Within rev-vdW-DF2, an ordered monolayer of the carboxylic acid C7H6O2 (R-COOH → RCOO* + ½ H2, R = phenyl) on clean copper (100) surface (3.94 molecules/nm², 2 per cell) (remark: this kind of calculation missed its lab check) is found to have a d$_{SAM}$ (top uncoated-surface atom to top adsorbate atom, excl. H) of 5.9 Å.